PET-OMAD-S+D3(BJ) (machine-learned potential) run on Zn3CdSe4 [P-43m] finished: G_VRH = 24.29 GPa, VRH Young's modulus = 64.73 GPa, elastic stiffness constant C11 = 84.08 GPa, elastic stiffness constant C12 = 54.52 GPa, elastic stiffness constant C44 = 33.88 GPa, ν_H = 0.332
PET-OMat-S+D3(BJ) (machine-learned potential) run on YSc3InN5 [No. 107] finished: G_VRH = 128.5 GPa, VRH Young's modulus = 312.6 GPa, elastic stiffness constant C11 = 362.4 GPa, elastic stiffness constant C12 = 80.10 GPa, elastic stiffness constant C13 = 106.0 GPa, elastic stiffness constant C33 = 344.0 GPa
r²SCAN run on diamond cubic silicon [No. 227] finished: G_VRH = 69.37 GPa, VRH Young's modulus = 168.2 GPa, elastic stiffness constant C11 = 168.9 GPa, elastic stiffness constant C12 = 61.84 GPa, elastic stiffness constant C44 = 82.52 GPa, ν_H = 0.212 [measured: shear modulus 66.6 GPa (isotropic aggregate from single-crystal elastic data), Young's modulus 162 GPa, C11 165.6 GPa (cubic, single crystal), C12 63.9 GPa (diamond, 300 K), C44 80 GPa (single crystal, 300 K), Poisson's ratio 0.28 (cubic)]
SevenNet-l3i5+D3(BJ) (machine-learned potential) run on ZrSn3S8 [No. 12] finished: G_VRH = 21.70 GPa, VRH Young's modulus = 55.01 GPa, ν_H = 0.268
MACE-MPA-0+D3(BJ) (machine-learned potential) run on ordered Cd0.25Hg0.25Zn0.5Se0.75S0.25 [No. 6] finished: G_VRH = 17.05 GPa, VRH Young's modulus = 46.34 GPa, highest Γ-point phonon frequency of the simulation cell = 257.8 cm^-1, mixing energy relative to CdHgZn2S4 and CdHgZn2Se4 in the Pm structure = 16.92 meV atom⁻¹
Stillinger-Weber (force field) run on ordered ZnTe0.5Se0.5 [No. 26] finished: G_VRH = 31.76 GPa, VRH Young's modulus = 83.39 GPa, highest Γ-point phonon frequency of the simulation cell = 317.3 cm^-1, ν_H = 0.313, isotropic aggregate V_P = 4.620 km s⁻¹, transverse sound velocity v_t of the polycrystalline aggregate = 2.410 km s⁻¹
PET-OMAD-S (machine-learned potential) run on In3Ga3P3Sb2As [Cm] finished: G_VRH = 28.31 GPa, VRH Young's modulus = 72.85 GPa, highest Γ-point phonon frequency of the simulation cell = 338.4 cm^-1, mixing energy relative to InGaPAs and InGaPSb in the P1 structure = -6.429 meV atom⁻¹, ν_H = 0.287, empirically predicted hardness H_V = 4.275 GPa
PET-MAD-S 1.6+D3(BJ) (machine-learned potential) run on ordered Ga0.5Al0.5P0.5Sb0.5 [No. 160] finished: G_VRH = 35.94 GPa, VRH Young's modulus = 91.19 GPa, elastic stiffness constant C11 = 117.5 GPa, elastic stiffness constant C12 = 41.00 GPa, elastic stiffness constant C13 = 34.23 GPa, elastic stiffness constant C33 = 138.3 GPa
PET-MAD-S 1.6 (machine-learned potential) run on SrTa2NbC6 [No. 8] finished: G_VRH = 52.42 GPa, VRH Young's modulus = 142.3 GPa, highest Γ-point phonon frequency of the simulation cell = 1402 cm^-1, mixing energy relative to SrNb3C6 and SrTa3C6 in the R3m structure = -1.776 meV atom⁻¹
GGA-PBEsol run on ordered Mg0.25Cd0.25Zn0.5O [No. 139] finished: G_VRH = 71.12 GPa, VRH Young's modulus = 186.8 GPa, highest Γ-point phonon frequency of the simulation cell = 537.2 cm^-1
rev-vdW-DF2 run on WMoSe2Te2 [P-6m2] finished: G_VRH = 34.31 GPa, VRH Young's modulus = 82.29 GPa, elastic stiffness constant C11 = 157.4 GPa, elastic stiffness constant C12 = 34.69 GPa
MACE-MPA-0 (machine-learned potential) run on AlZrNi2In [No. 65] finished: G_VRH = 38.22 GPa, VRH Young's modulus = 102.7 GPa, highest Γ-point phonon frequency of the simulation cell = 235.1 cm^-1
SevenNet-0 (machine-learned potential) run on LaY [No. 156] finished: G_VRH = 4.67 GPa, VRH Young's modulus = 13.33 GPa, elastic stiffness constant C11 = 36.81 GPa, elastic stiffness constant C12 = 27.32 GPa, elastic stiffness constant C13 = 26.93 GPa, elastic stiffness constant C33 = 34.33 GPa
PET-MAD-S 1.6 (machine-learned potential) run on K4AgAuSb2 [No. 12] finished: G_VRH = 6.58 GPa, VRH Young's modulus = 17.43 GPa, highest Γ-point phonon frequency of the simulation cell = 185.9 cm^-1, ν_H = 0.325, isotropic aggregate V_P = 2.427 km s⁻¹, transverse sound velocity v_t of the polycrystalline aggregate = 1.237 km s⁻¹
PET-MAD-S 1.6+D3(BJ) (machine-learned potential) run on Al3GaPN3 [No. 186] finished: G_VRH = 89.34 GPa, VRH Young's modulus = 227.6 GPa, elastic stiffness constant C11 = 283.9 GPa, elastic stiffness constant C12 = 113.4 GPa, elastic stiffness constant C13 = 97.02 GPa, elastic stiffness constant C33 = 326.5 GPa
MACE-MPA-0 (machine-learned potential) run on RbAlGeO4 [No. 173] finished: G_VRH = 33.56 GPa, VRH Young's modulus = 84.31 GPa, elastic stiffness constant C11 = 90.10 GPa, elastic stiffness constant C12 = 30.65 GPa, elastic stiffness constant C13 = 32.13 GPa, elastic stiffness constant C33 = 168.0 GPa